Calculated properties

Formula; Space group; System; Method; Remark; Result
CsRbCaMgSb2; Pm; 2 + 2 superlattice; DD-r2SCANH; -; calculated Eg 2.1 eV
FeCoZnSi; No. 51; (2,2) superlattice; MS1; -; net magnetic moment μ 0.0 μB/atom
LaZrScSi; No. 38; (1,1) superlattice; DFT-HSE06; -; density of states within about 0.4 eV of the Fermi energy 0.892 states/eV per atom
YAgO2; No. 194; -; DD-r2SCANH; -; calculated Eg 4.4 eV
BeCu2SiS4; Amm2; -; PET-MAD-S 1.6 (machine-learned potential); -; bulk modulus 85 GPa
Fe2CoAl4; No. 139; -; PET-OMat-S (machine-learned potential); -; V/N 13 Å^3/atom
Ca2LaScCu2Se6; No. 2; (2,2) superlattice; LAK; doubtful: it includes the strain energy of another functional's geometry; E_form -1.6 eV/atom
MgPbP2; No. 122; -; DFT-HSE06; -; V/N 26 Å^3/atom
SrMg2Ge2; I4/mmm; -; PET-OMat-S (machine-learned potential); -; "elastic constant C44 30.07 GPa; highest Γ-point phonon frequency of the simulation cell 259.2 cm⁻¹; ν (Hill average) 0.233; polycrystalline longitudinal sound velocity 4.550 km/s; transverse sound velocity vt of the polycrystalline aggregate 2.684 km/s; Debye temperature from elastic constants 307.9 K"
WRe4Al; F-43m; -; DFT-r2SCAN; -; V/N 16 Å^3/atom
CsRb3Pt2Bi2Sb2; Cm; 2 + 2 superlattice; DFT-HSE06; -; V/N 39 Å^3/atom
Sr2CoGe; No. 160; -; DFT-HSE06; -; density of states within about 0.4 eV of the Fermi energy 0.801 states/eV per atom
SrCaO2; No. 164; (3,3) superlattice; DFT-r2SCAN; -; "ρ_calc 4.265 g/cm^3; average nearest-neighbor distance 2.489 Å; cell length a 3.527 Å; length of lattice vector c 17.32 Å; avg. distance from Sr to its 6 NNs 2.545 Å; avg. distance from Ca to its 6 NNs 2.448 Å"
HfPdRuCu; No. 123; (1,1) superlattice; DFT-PBEsol; -; density of states within about 0.4 eV of the Fermi energy 0.582 states/eV per atom
Sc2AlGaN4; No. 6; (2,2) superlattice; DFT-HSE06; doubtful: it includes the strain energy of another functional's geometry; E_form -1.4 eV/atom
LuScMn2Ru2Si4; No. 21; -; DFT-PBEsol; -; "density of states within about 0.4 eV of the Fermi energy 0.524 states/eV per atom; DOS spin polarization near EF -16.32 %; largest on-site spin moment 2.438 μ_B"
RbAgCdSe2; No. 119; -; MACE-MPA-0+D3(BJ) (machine-learned potential); -; "G_VRH 12.68 GPa; Young's modulus (Voigt–Reuss–Hill average) 32.77 GPa; elastic constant C11 53.70 GPa; elastic constant C12 14.88 GPa; elastic constant C13 15.47 GPa; elastic constant C33 39.29 GPa"
Pd6CuAuIn2; No. 5; (1,1) superlattice; MACE-MPA-0 (machine-learned potential); -; E_form -0.3 eV/atom
Ni2BC; No. 38; (1,1) superlattice; MS-B86bl; -; V/N 8 Å^3/atom
ZnGaPO; No. 26; -; MACE-MPA-0 (machine-learned potential); -; Debye temperature from elastic constants 358.3 K
Te2Se; -; freestanding sheet, 2L, parallel, top-layer Te over bottom-layer Se; r2SCAN+rVV10; doubtful; valence band maximum below the vacuum level 5.8 eV
MoPd2; I4/mmm; -; DFT-PBEsol; -; bulk modulus 233 GPa
Ti4Fe3Ir; No. 123; -; DFT-PBEsol; -; "density of states within about 0.4 eV of the Fermi energy 0.740 states/eV per atom; DOS spin polarization near EF 26.13 %; largest on-site spin moment 0.485 μ_B; spin-orbit-induced magnetic anisotropy energy (positive for an easy axis) 0.001 meV per atom; magnetocrystalline anisotropy energy density (positive for an easy axis) 0.007 MJ/m³; orbital moment m_orb of the most strongly magnetic element 0.007 μ_B"
Zr2TaAu; No. 123; -; rev-vdW-DF2; -; density of states within about 0.4 eV of the Fermi energy 1.021 states/eV per atom
LiAuS; Cmcm; -; DFT-HSE06; -; E_form -0.8 eV/atom
Ti2Fe2Ir2AlGa; No. 115; (1,1) superlattice; DFT-PBEsol; -; E_form -0.8 eV/atom
BaPbTi2O6; No. 99; (1,1) superlattice; DFT-PBEsol; -; V/N 12 Å^3/atom
V4Mo2MnFe; No. 25; -; DFT-r2SCAN; doubtful: the cells may be in different spin or electronic states, so their differences needn't come from the stated change; E_form -0.1 eV/atom
Ti2TaNbC3; No. 8; (1,1) superlattice; DFT-r2SCAN; -; density of states within about 0.4 eV of the Fermi energy 0.362 states/eV per atom
NbPt2; No. 71; -; RPA@r2SCAN; -; E_form -0.8 eV/atom
Pd4Ag2ZnHg; No. 123; (1,1) superlattice; DFT-HSE06; doubtful: it relaxed to a cell whose proportions differ from the given one's by over 8%; density of states within about 0.4 eV of the Fermi energy 0.213 states/eV per atom
AgIn3SbAsSe2; No. 25; (1,1) superlattice; PET-OMAD-S (machine-learned potential); -; bulk modulus 49 GPa